DFT results

a-InGaZnO4 (cooling rate 270 K/ps), O atom (bonded to 2 In, 1 Ga and 1 Zn at 2.00 to 2.16 Å), sample 8, generated by quenching, no defect introduced
functional: DFT (r2SCAN)
remark: such values missed their lab check; a learned potential made the glass
¹⁷O NMR quadrupolar coupling parameter C_Q: 2.42 MHz
electric-field-gradient (EFG) asymmetry η: 0.08

amorphous 1:3:6 indium-gallium-zinc oxide, O atom (bonded to 1 In, 1 Ga and 2 Zn; to 1 In, 1 Ga and 1 Zn without the defect; 3.00 Å from the defect) at an O vacancy holding one H (charge -1; as H on metal; the missing O was bonded to 2 In, 1 Ga and 1 Zn; nearest metals In at 2.0 Å, Zn at 2.0 Å, Ga at 2.5 Å, In at 2.6 Å and Zn at 3.1 Å)
functional: LAK on r²SCAN geometries
remark: such values missed their lab check; a learned potential made the glass; the structure isn't a minimum in HSE06; metals trap two of the electrons, and in HSE06 such forms are almost never as stable as charge +1; includes a lasting rearrangement of the glass
¹⁷O NMR quadrupolar coupling parameter C_Q: 2.59 MHz

amorphous oxide of Ga and Zn in the atomic ratio 2:1, O atom (bonded to 3 Ga at 1.82 to 2.20 Å), sample 2, generated by quenching, no defect introduced
functional: HSE06 on r²SCAN geometries
remark: such values missed their lab check; a learned potential made the glass; the sign means little, as η is near 1
¹⁷O NMR quadrupolar coupling parameter C_Q: -4.85 MHz

amorphous 1:1:4 indium-gallium-zinc oxide, O atom (bonded to 3 In and 1 Zn; 3.89 Å from the defect) at interstitial H (charge +1; as a hydroxyl; nearest metals Zn at 2.5 Å, Zn at 2.5 Å, In at 2.6 Å, Zn at 2.7 Å and In at 2.7 Å)
functional: DFT (r2SCAN)
remark: such values missed their lab check; a learned potential made the glass; includes a lasting rearrangement of the glass
¹⁷O NMR quadrupolar coupling parameter C_Q: -2.37 MHz
electric-field-gradient (EFG) asymmetry η: 0.46

amorphous In-Ga-Zn oxide (In:Ga:Zn = 3:1:1), O atom (bonded to 2 In and 2 Ga; 3.56 Å from the defect) at an O vacancy holding one H (charge -1; as H on metal; the missing O was bonded to 3 In; nearest metals In at 1.8 Å, In at 1.9 Å, In at 2.1 Å, Ga at 3.5 Å and In at 3.7 Å)
functional: DFT (r2SCAN)
remark: such values missed their lab check; a learned potential made the glass; it may ionize in a larger cell; metals trap two of the electrons, and in HSE06 such forms are almost never as stable as charge +1
¹⁷O NMR quadrupolar coupling parameter C_Q: 3.80 MHz
electric-field-gradient (EFG) asymmetry η: 0.64

non-crystalline Ga2O3, O atom (bonded to 3 Ga at 1.86 to 1.92 Å), sample 1, generated by quenching, no defect introduced
functional: HSE06 on r²SCAN geometries
remark: such values missed their lab check; a learned potential made the glass
¹⁷O NMR quadrupolar coupling parameter C_Q: 4.94 MHz

amorphous In-Ga-Zn oxide (In:Ga:Zn = 2:2:1), O atom (bonded to 3 In and 1 Ga at 2.09 to 2.29 Å), defect-free, quenched sample 5
functional: HSE06 on r²SCAN geometries
remark: such values missed their lab check; a learned potential made the glass
¹⁷O NMR quadrupolar coupling parameter C_Q: -2.23 MHz

amorphous oxide of In and Ga in the atomic ratio 1:2, O atom (bonded to 1 In and 3 Ga; 3.87 Å from the defect) at an O vacancy holding two H (charge 0; as two H on metals; the missing O was bonded to 1 In and 2 Ga; nearest metals Ga at 1.9 Å, In at 2.4 Å, In at 3.1 Å, Ga at 3.3 Å and Ga at 3.4 Å)
functional: DFT (r2SCAN)
remark: such values missed their lab check; a learned potential made the glass; includes a lasting rearrangement of the glass
¹⁷O NMR quadrupolar coupling parameter C_Q: -3.10 MHz
electric-field-gradient (EFG) asymmetry η: 0.59

amorphous oxide of In and Ga in the atomic ratio 3:1, O atom (bonded to 2 In and 1 Ga; to 3 In and 1 Ga without the defect; 3.43 Å from the defect) at interstitial H (charge -1; as H on metal; nearest metals In at 1.8 Å, In at 2.0 Å, Ga at 2.4 Å, In at 2.9 Å and In at 3.5 Å)
functional: HSE06 on r²SCAN geometries
remark: such values missed their lab check; a learned potential made the glass; usually not the lowest form at this charge; includes a lasting rearrangement of the glass
¹⁷O NMR quadrupolar coupling parameter C_Q: 3.79 MHz

amorphous oxide of In and Ga in the atomic ratio 1:1, O atom (bonded to 3 In and 1 Ga at 1.91 to 2.44 Å), sample 1, generated by quenching, no defect introduced
functional: HSE06 on r²SCAN geometries
remark: such values missed their lab check; a learned potential made the glass
¹⁷O NMR quadrupolar coupling parameter C_Q: -2.14 MHz

amorphous 5:1:6 indium-gallium-zinc oxide, O atom (bonded to 2 In and 2 Zn at 2.04 to 2.28 Å), sample 3, generated by quenching, no defect introduced
functional: LAK on r²SCAN geometries
remark: such values missed their lab check; a learned potential made the glass
¹⁷O NMR quadrupolar coupling parameter C_Q: -1.96 MHz

amorphous oxide of In and Zn in the atomic ratio 1:1, O atom (bonded to 2 In and 2 Zn; 3.79 Å from the defect) at interstitial H (charge -1; as H on metal; nearest metals Zn at 1.7 Å, Zn at 1.8 Å, In at 2.8 Å, Zn at 2.9 Å and Zn at 3.1 Å)
functional: HSE06 on r²SCAN geometries
remark: such values missed their lab check; a learned potential made the glass; usually not the lowest form at this charge
¹⁷O NMR quadrupolar coupling parameter C_Q: -3.35 MHz

amorphous 4:1:1 indium-gallium-zinc oxide, O atom (bonded to 1 In, 1 Ga and 1 Zn; to 2 In, 1 Ga and 1 Zn without the defect; 3.11 Å from the defect) at an O vacancy holding one H (charge +1; as H on metal; the missing O was bonded to 2 In, 1 Ga and 1 Zn; nearest metals In at 2.1 Å, Ga at 2.1 Å, In at 2.2 Å, Zn at 2.4 Å and Zn at 3.4 Å)
functional: DFT (r2SCAN)
remark: such values missed their lab check; a learned potential made the glass
¹⁷O NMR quadrupolar coupling parameter C_Q: 3.51 MHz
electric-field-gradient (EFG) asymmetry η: 0.58

amorphous 2:1:1 indium-gallium-zinc oxide, O atom (bonded to 2 In and 2 Zn at 1.97 to 2.17 Å), sample 7, generated by quenching, no defect introduced
functional: HSE06 on r²SCAN geometries
remark: such values missed their lab check; a learned potential made the glass
¹⁷O NMR quadrupolar coupling parameter C_Q: -2.11 MHz

amorphous 1:1:2 indium-gallium-zinc oxide, O atom (bonded to 2 In, 1 Ga and 2 Zn at 2.05 to 2.32 Å), sample 6, generated by quenching, no defect introduced
functional: DFT (r2SCAN)
remark: such values missed their lab check; a learned potential made the glass
¹⁷O NMR quadrupolar coupling parameter C_Q: 2.62 MHz
electric-field-gradient (EFG) asymmetry η: 0.64

amorphous In-Zn oxide (In:Zn = 1:5), O atom (bonded to 1 In and 3 Zn; 3.01 Å from the defect) at an O vacancy holding one H (charge -1; as H on metal; the missing O was bonded to 4 Zn; nearest metals Zn at 1.8 Å, Zn at 1.9 Å, Zn at 2.2 Å, Zn at 2.8 Å and Zn at 3.4 Å)
functional: LAK on r²SCAN geometries
remark: such values missed their lab check; a learned potential made the glass; it may ionize in a larger cell; metals trap two of the electrons, and in HSE06 such forms are almost never as stable as charge +1
¹⁷O NMR quadrupolar coupling parameter C_Q: -1.68 MHz